Computed values

We ran GW (G0W0@r2SCAN) on the indium gallium aluminum nitride InGa3Al2N6 in P31m, #157 and found that its theoretical lowest direct band-gap energy E_dir is 3.462 eV.
When the (110) face of Ca2Ge3O8 in C2/m, #12 (15.4 Å film) is calculated with r2SCAN, the theoretical lowest direct band-gap energy E_dir is 3.780 eV.
When the (100) face of strontium calcium zinc arsenide SrCaZnAs2 in Cmc2_1, #36 (8.5 Å film) is calculated with PBEsol, the theoretical lowest direct band-gap energy E_dir is 0.618 eV.
When α-CsReO4 is calculated with TPSS (remark: doubtful), the theoretical lowest direct band-gap energy E_dir is 1.581 eV.
We ran HSE06 on the (10-10) face of indium sulfide In2S in P31m, #157 (17.1 Å film) and found that its theoretical lowest direct band-gap energy E_dir is 0.447 eV.
We ran sX-LDA on the (100) face of silver thallium iodide AgTlI2 in I4/mcm, #140 (12.3 Å film) and found that its theoretical lowest direct band-gap energy E_dir is 2.077 eV.
When the (11-20) surface of NaLiZnTe2 in P3m1 (11.0 Å film) is calculated with LDA, the theoretical lowest direct band-gap energy E_dir is 1.478 eV.
When the (010) face of CuInSTe in Cc, #9 (8.2 Å film) is calculated with PBEsol, the theoretical lowest direct band-gap energy E_dir is 0.857 eV.
We ran LDA on the (100) surface of KZrF5 in Immm (10.4 Å film) and found that its theoretical lowest direct band-gap energy E_dir is 5.578 eV.
We ran LDA on the (10-10) face of Li-Sr-Bi compound Li4SrBi2 in R-3m, #166 (6.9 Å film) (remark: doubtful: the gap is so narrow that the bands may be crossed or inverted) and found that its theoretical lowest direct band-gap energy E_dir is 0.019 eV.
We ran HSE06 on the rubidium scandium oxide RbScO2 in I-42d, #122 and found that its theoretical lowest direct band-gap energy E_dir is 4.991 eV.
When Ga3Al2P2Sb3 in Cm, #8 is calculated with PBEsol, the theoretical lowest direct band-gap energy E_dir is 0.632 eV.
We ran HISS on the (010) surface of Mg2AgInSe4 in Cm (4.3 Å film) and found that its theoretical lowest direct band-gap energy E_dir is 3.183 eV.
We ran HSE06 on the (100) face of Ba2YO3F in P4/nmm, #129 (4.3 Å film) and found that its theoretical lowest direct band-gap energy E_dir is 3.752 eV.
We ran r2SCAN+rVV10 on the indium aluminum phosphide In2AlP3 in Cmc2_1, #36 and found that its theoretical lowest direct band-gap energy E_dir is 1.733 eV.
When the (11-20) face of MgCd3Se3Te in P3m1, #156 (8.7 Å film) is calculated with HISS, the theoretical lowest direct band-gap energy E_dir is 2.720 eV.
When the (100) face of magnesium mercury zinc selenide MgHg2Zn2Se5 in I-4m2, #119 (8.3 Å film) is calculated with HISS, the theoretical lowest direct band-gap energy E_dir is 2.296 eV.
When a (001) film of RhAsTe (about 12 Å thick, with P for the outermost As) is calculated with PBEsol (remark: doubtful: the gap is so narrow that the bands may be crossed or inverted), the theoretical lowest direct band-gap energy E_dir is 0.146 eV.
We ran r2SCAN on the (010) surface of MgHg2Te3 in Cc (6.9 Å film) and found that its theoretical lowest direct band-gap energy E_dir is 1.503 eV.
When the (010) surface of Ag2HgSiSe3Te in Cm (16.7 Å film) is calculated with PBEsol, the theoretical lowest direct band-gap energy E_dir is 0.691 eV.
We ran HSE12 on a nanosheet of Hf2STe3 in C2/m, #12 (2 layers) (remark: doubtful) and found that its theoretical lowest direct band-gap energy E_dir is 0.366 eV.
We ran HSE06+D3 on a sheet of InGaSeTe in P63mc (2 layers) and found that its theoretical lowest direct band-gap energy E_dir is 1.825 eV.
We ran HLE16 on the (010) face of cadmium mercury sulfide CdHg2S3 in Cc, #9 (6.2 Å film) and found that its theoretical lowest direct band-gap energy E_dir is 2.036 eV.
When a nanosheet of titanium sulfide TiS3 in Cmcm, #63 (2 layers) is calculated with HISS, the theoretical lowest direct band-gap energy E_dir is 1.412 eV and the reciprocal of the direction-averaged inverse hole effective mass is 0.431 m_e. When bulk TiS3 (P21/m) is measured, the band gap is 1.3 eV.